Calculated properties

monoclinic ordered AgInTe<sub>1.5</sub>S<sub>0.5</sub> (space group C2)
functional: PET-OMAD-S (machine-learned potential)
bulk elastic modulus: 44 GPa

Y2BiO2 (space group I4/mmm)
functional: MACE-MPA-0 (machine-learned potential)
bulk elastic modulus: 67 GPa

tetragonal Na<sub>2</sub>NiH<sub>4</sub> (space group I4/mmm)
functional: GGA-PBEsol
bulk elastic modulus: 39 GPa

orthorhombic ordered Ta<sub>1.5</sub>Nb<sub>1.5</sub>W<sub>2</sub>Mo<sub>2</sub> (space group Amm2), ordered, space group Amm2, 67% unlike pairs
functional: GGA-PBEsol
bulk elastic modulus: 253 GPa